{"compound": "wurtzite aluminum nitride", "space_group": "P63mc", "system": "O interstitial, most stable configuration of each charge state", "method": "HSE", "remark": "not checked against measurements", "Ω_rel at q = 0 [Å^3]": 9.3, "slope of the defect formation energy versus biaxial strain in the (001) plane (tensile positive) for charge state 0 [meV/%]": -99, "lowest slope of formation energy vs. tensile strain among defect orientations, uniaxial stress along [100], charge 0 [meV/%]": -52, "maximum ∂E_form/∂ε over orientations, uniaxial tension along [100] with lateral relaxation, charge state 0 [meV/%]": -3}
{"compound": "isolated neutral Mg–Ni diatomic system", "system": "head-on approach along the lowest potential curve found, at the stated c.m. energy", "method": "scalar-relativistic PBE0", "remark": "not checked against measurements", "r_min(E = 1 eV) [Å]": 1.817, "r_min(E = 3 eV) [Å]": 1.635, "r_min(E = 10 eV) [Å]": 1.358, "r_min(E = 30 eV) [Å]": 1.111, "r_min(E = 100 eV) [Å]": 0.868, "r_min(E = 300 eV) [Å]": 0.647}
{"compound": "an O vacancy in amorphous In-Ga-Zn oxide (In:Ga:Zn = 1:2:1)", "system": "171-atom sample no. 3", "method": "HISS + transition-state theory with r2SCAN prefactors", "remark": "a learned potential made the glass; not checked against measurements; the highest saddle's energy is only estimated; corrected for the glass's own relaxation", "lg(D / cm² s⁻¹) at 100 °C, Fermi level at EC, with trapping at charge 0": -32.5, "lg(D / cm² s⁻¹) at 200 °C, Fermi level at EC, with trapping at charge 0": -25.9, "lg(D / cm² s⁻¹) at 300 °C, Fermi level at EC, with trapping at charge 0": -21.5, "lg(D / cm² s⁻¹) at 400 °C, Fermi level at EC, with trapping at charge 0": -18.5}
{"compound": "gaseous MnCl(CO)4", "system": "name: tetracarbonylchloromanganese", "method": "r2SCAN-D4//ωB97X-D3(BJ)", "remark": "not checked against measurements; the double hybrid and the other functionals disagree", "vertical IP [eV]": 9.00}
{"compound": "ruthenium aluminide", "space_group": "Pm-3m", "system": "nitrogen trapped by the aluminum vacancy, N with 1 Al and 4 Ru neighbors, one Ru leaving its site to form the antisite Ru_Al", "method": "r²SCAN", "remark": "rough, from a coarse k-mesh", "trace of the relaxation volume tensor [Å^3]": 8.3}
{"compound": "ligand loss from Al(CH3CH(CH2)CH3)2F* to give Al(CH3CH(CH2)CH3)F* and CH3CH(CH2)CH3* on aluminum/cobalt-terminated CoAl(110)", "method": "RPBE//rev-vdW-DF2", "remark": "this method puts whole depositions too far uphill", "reaction energy E_rxn, non-interacting separate adsorbates [eV]": -0.63}
{"compound": "amorphous indium gallium zinc oxide with an atomic ratio of In:Ga:Zn = 5:1:3", "system": "Zn atom (bonded to 4 O; 2.95 Å from the defect) at an O vacancy (charge 0; the missing O was bonded to 1 Ga and 2 Zn; nearest metals Ga at 1.6 Å, Zn at 1.7 Å, Zn at 1.7 Å, Zn at 3.0 Å and Zn at 3.2 Å)", "method": "r²SCAN", "remark": "not checked against measurements; a learned potential made the glass; with the core hole its sign may differ", "initial-state contribution to the Zn 1s binding energy shift from the average over Zn atoms in the defect-free film [eV]": -0.06, "Zn 1s binding energy shift in the initial-state approximation, relative to the same atom without the defect [eV]": -0.03}
{"compound": "gas-phase dissociative electron attachment e⁻ + AlMe(NHMe) → AlMe + NHMe⁻", "method": "r2SCAN-D4//ωB97X-D3(BJ)", "remark": "not checked against measurements", "thermochemical threshold at 0 K [eV]": 2.53}
{"compound": "B1 magnesium oxide", "system": "K atom occupying a Mg lattice site", "method": "DD-RSH-CAM", "remark": "a further charge may be stable; this method missed its lab check", "highest thermodynamically stable charge state [e]": 0.00, "minimum stable charge state [e]": -1}
{"compound": "amorphous Al2O3 with 7.2 OH/nm²", "system": "reaction O-H* + Hf(NMe2)4 → O-Hf(NMe2)3* + HNMe2 (Hf(NMe2)4 = tetrakis(dimethylamido)hafnium) at a full inhibitor layer of butylphosphonic acid (bound by BuPO3H2 + OH* → PC4H10O3* + H2O; 5.4 per nm²), lateral cell area: 1.11 nm²", "method": "rev-vdW-DF2//r2SCAN+rVV10", "remark": "not checked against measurements; from a constrained structure, not a true saddle; one patch of a glass that a learned potential made; the reference layer relaxed to a lower form; the slab has a lower form", "transition-state energy relative to the separated reactants [eV]": 14.29, "activation barrier from the adsorbed state [eV]": 14.88}
{"compound": "gas-phase reaction Al(CH3CH(CH3)O)I2 → Al(CH3)I2 + CH3CHO", "method": "CCSD(T)//PBE0-D3(BJ)", "remark": "the same calculation in ωB97M-V missed its lab check on main-group barriers; the saddle lies below the separated products", "ΔH‡ at 298 K for one step [kJ/mol]": 155.6}
{"compound": "ceria (cerium dioxide)", "system": "Cl interstitial", "method": "HSE", "shortest Cl–O separation, defect charge +5 [Å]": 1.65, "shortest Cl–O separation, defect charge +3 [Å]": 1.57, "shortest Cl–O separation, defect charge +1 [Å]": 1.67, "shortest Cl–O separation, defect charge -1 [Å]": 2.56}
{"compound": "isolated neutral P–Se diatomic system", "system": "lowest-energy electronic solution found, vs. two non-interacting atoms", "method": "scalar-relativistic MP2", "remark": "not checked against measurements", "pair interaction energy at an interatomic distance of 0.45 Å [eV]": 1378.8, "pair interaction energy at an interatomic distance of 0.5 Å [eV]": 1037.5, "pair interaction energy at an interatomic distance of 0.6 Å [eV]": 579.5, "pair interaction energy at an interatomic distance of 0.7 Å [eV]": 336.2, "pair interaction energy at an interatomic distance of 0.8 Å [eV]": 208.2, "pair interaction energy at an interatomic distance of 0.9 Å [eV]": 135.4}
{"compound": "the gas-phase dissociative ionization e⁻ + CF3COMe → CF3C(O)CH2 + H⁺ + 2 e⁻", "system": "parent molecule: 1,1,1-trifluoroacetone", "method": "ωB97M-V//ωB97X-D3(BJ)", "thermochemical threshold at 0 K [eV]": 17.51}
{"compound": "amorphous InGaZnO4 with 6.9 OH/nm²", "system": "reaction O-TaCl4* + H2O → O-TaCl3(OH)* + HCl (co-reactant's ligand exchange; following O-H* + TaCl5 → O-TaCl4* + HCl; the grafted Ta is bonded to one O and one OH of the surface), 1.16 nm² slab cell", "method": "RPBE//r2SCAN+rVV10", "remark": "not checked against measurements; one patch of a glass that a learned potential made; other bonds change too", "adsorption energy prior to reaction, negative for binding [eV]": 0.02}
{"compound": "Zr–S bond in gas-phase ZrS", "method": "CCSD(T)//ωB97X-D3(BJ)", "remark": "not checked against measurements; some of this molecule's thresholds have a large triples correction; a ground state's spin is unsure; an atom's spin-orbit lowering may be too small", "bond strength (BDE, 0 K) [eV]": 5.56}
{"compound": "amorphous Si2N2O with 1.7 NH2, 3.4 OH and 3.4 NH per nm²", "system": "C atom (in C5HF6O2, which has no bond to the surface; bonded to H and 2 C) of reacted hexafluoroacetylacetone (enol) (split into C5HF6O2 (with no bond to the surface) and H (on N)), coverage 0.85 per nm²", "method": "r2SCAN ΔSCF on r2SCAN+rVV10 geometries", "remark": "not checked against measurements; one small patch, and a learned potential made the glass; the surface is metastable, as it has a lower form; other products may be lower", "ΔEB(C 1s) relative to C bound to H and 2 C in gaseous H(hfac) [eV]": -2.80, "initial-state part of the C 1s shift (relative to C bonded to H and 2 C in gaseous Hhfac) [eV]": -1.74, "final-state (screening) part of the C 1s shift (relative to C bonded to H and 2 C in gaseous Hhfac) [eV]": -1.06}
{"compound": "adsorbate-free Al (111) facet", "system": "C atom (in C2H6In; bonded to 3 H and In; one of 2 alike) of reacted InMe3 (split into C2H6In (on Al) and CH3 (on Al)), adsorption density 0.91 nm⁻²", "method": "PBEsol ΔSCF on r2SCAN+rVV10 geometries", "remark": "its lab check passed, but had no case like this; other products may be lower", "C 1s core-electron binding energy (CEBE) from EF on a scale anchored to one measured line [eV]": 283.46}
{"compound": "fcc copper", "system": "Ru substitutional", "method": "GGA-PBEsol", "remark": "this method missed its lab check", "trace of the relaxation volume tensor [Å^3]": 3.0, "slope of the defect formation energy versus biaxial strain in the (111) plane (tensile positive) [meV/%]": -40, "strain coefficient of the formation energy for uniaxial stress along [100], tension positive [meV/%]": -5}
{"compound": "Pca2₁ Hf0.5Zr0.5O2", "system": "(001) film, -1% biaxial strain, one Hf16Zr16O64 SQS, lowest-barrier unconstrained switching path found, 32 f.u.", "method": "HSE06 on r2SCAN+rVV10 geometries", "remark": "not checked against measurements", "switching barrier Eb [meV per formula unit]": 36.0}
{"compound": "amorphous indium gallium zinc oxide with an atomic ratio of In:Ga:Zn = 5:1:6", "system": "In atom (bonded to 6 O at 2.17 to 2.38 Å), defect-free, melt-quenched sample 1", "method": "r2SCAN with semicore states", "remark": "such values missed their lab check, which had only other elements; a learned potential made the glass", "¹¹⁵In C_Q [MHz]": -184}
{"compound": "the reaction SiClCH3* → SiCH3* + Cl* on Ru(0001)", "method": "RPBE//rev-vdW-DF2", "remark": "not checked against measurements", "reaction energy E_rxn, non-interacting separate adsorbates [eV]": -0.65}
{"compound": "the reaction Al(CH3)3* → Al(CH3)2* + CH3* on Al-terminated θ-CuAl2(001) precovered with 1.6 acac per nm²", "system": "1.83 nm² cell, acac: acetylacetonate", "method": "RPBE//rev-vdW-DF2", "remark": "the surface itself rearranges", "ETS − EIS, with the adsorbed reactant as initial state [eV]": 0.34}
{"compound": "mono-H-terminated Si(111), one H per top-layer Si", "system": "etch step (*Si)3SiH + H2(g) → (*Si)2SiH2 + *SiH (H2 breaking the Si-Si back bond), lateral cell area of 1.15 nm²", "method": "ωB97M-V//r2SCAN+rVV10 with a CCSD(T) cluster correction", "remark": "r2SCAN+rVV10 missed its lab check on barriers", "activation energy from the adsorbed state [eV]": 3.14, "transition-state energy relative to the separated reactants [eV]": 3.11, "activation barrier in the reverse direction [eV]": 2.28}